{"formula": "orthorhombic perovskite NaSbO3", "xc": "DFT (r2SCAN)", "shear modulus [GPa]": 107, "elastic modulus [GPa]": 259}
{"formula": "Ba2TiSi2O8", "sg": "P4bm", "xc": "DFT (r2SCAN)", "shear modulus [GPa]": 41, "elastic modulus [GPa]": 106, "experiment": "shear modulus = 42.1 GPa (fresnoite, single crystal, 298 K, isotropic average)"}
{"formula": "Mg5InGa", "sg": "C2/m", "xc": "DFT (r2SCAN)", "shear modulus [GPa]": 24, "elastic modulus [GPa]": 61}
{"formula": "NaGeI3", "sg": "R3c", "xc": "r2SCAN+rVV10", "shear modulus [GPa]": 5.8, "elastic modulus [GPa]": 14.7}
{"formula": "FrUNbO6", "sg": "P41", "xc": "DFT (r2SCAN)", "shear modulus [GPa]": 47, "elastic modulus [GPa]": 115}
{"formula": "HfAl4C4", "sg": "P-3m1", "xc": "DFT (r2SCAN)", "shear modulus [GPa]": 135.5, "elastic modulus [GPa]": 328}
{"formula": "AcAlO3", "sg": "Pm-3m", "xc": "DFT (r2SCAN)", "shear modulus [GPa]": 135, "elastic modulus [GPa]": 331}
{"formula": "Li2CeN2", "sg": "P-3m1", "xc": "DFT (r2SCAN)", "shear modulus [GPa]": 67.9, "elastic modulus [GPa]": 171}
{"formula": "CaInAlS4", "sg": "I-4", "xc": "DFT (r2SCAN)", "shear modulus [GPa]": 13.8, "elastic modulus [GPa]": 35.8}
{"formula": "Mg3ZrN3F", "sg": "Pm-3m", "xc": "DFT (r2SCAN)", "shear modulus [GPa]": 135, "elastic modulus [GPa]": 323}
{"formula": "K2NiSe2", "sg": "Immm", "xc": "r2SCAN+rVV10", "shear modulus [GPa]": 17.8, "elastic modulus [GPa]": 45.9}
{"formula": "BaH2SI2", "sg": "Pnma", "xc": "DFT (r2SCAN)", "shear modulus [GPa]": 7, "elastic modulus [GPa]": 18}
{"formula": "RbSrPSe2S2", "sg": "Pnma", "xc": "r2SCAN+rVV10", "shear modulus [GPa]": 11.9, "elastic modulus [GPa]": 30.8}
{"formula": "wurtzite LiF", "sg": "P6_3mc", "xc": "DFT (r2SCAN)", "shear modulus [GPa]": 21.6, "elastic modulus [GPa]": 57.8, "experiment": "LiF (Fm-3m): shear modulus = 46 GPa (polycrystal, 298 K), Young's modulus = 113 GPa (polycrystal, 298 K)"}
{"formula": "CaAl2Te4", "sg": "C2/c", "xc": "r2SCAN+rVV10", "shear modulus [GPa]": 10.5, "elastic modulus [GPa]": 27.8}
{"formula": "NaCu4P2", "sg": "R-3m", "xc": "DFT (r2SCAN)", "shear modulus [GPa]": 31, "elastic modulus [GPa]": 82}